At the r2SCAN meta-GGA level, BiGaO4 (space group Cmmm) shows a bulk modulus of 181 GPa.

At the r2SCAN meta-GGA level, Sc5NiIn4 (space group P4/mmm) shows a bulk modulus of 78 GPa.

According to r2SCAN+U, Ba2MnB6O12 (space group R-3) has a bulk modulus of 66 GPa.

According to r2SCAN meta-GGA, Ta5Nb4Ru (space group P4/mmm) has a bulk modulus of 204 GPa.

According to r2SCAN+rVV10, C24H20Mn3N10O10 (space group P-1) has a bulk modulus of 20 GPa.

At the r2SCAN meta-GGA level, Sc4GePSe2 (space group P2/m) shows a bulk modulus of 88 GPa.

At the r2SCAN+rVV10 level, Mg5Al2Sb6 (space group Pbam) shows a bulk modulus of 46 GPa.

According to r2SCAN meta-GGA, Sc6GeSi2Se3 (space group C2/m) has a bulk modulus of 80 GPa.

At the r2SCAN meta-GGA level, V4GaPN2 (space group P-6m2) shows a bulk modulus of 187 GPa.

At the r2SCAN+rVV10 level, hydrogen sulfide (space group Pbcm) shows a bulk modulus of 8 GPa.

At the r2SCAN meta-GGA level, Zr6Os7Al16 (space group Fm-3m) shows a bulk modulus of 170 GPa.

According to r2SCAN meta-GGA, PdPtB (space group Pmn2_1) has a bulk modulus of 209 GPa.

According to r2SCAN meta-GGA, Sc6GaAs2 (space group P-62m) has a bulk modulus of 83 GPa.

At the r2SCAN meta-GGA level, Y3AlO6 (space group R-3) shows a bulk modulus of 164 GPa.

At the r2SCAN meta-GGA level, TiTaGaN (space group P-6m2) shows a bulk modulus of 197 GPa.

At the r2SCAN meta-GGA level, Y4Ni13C4 (space group Cmmm) shows a bulk modulus of 170 GPa.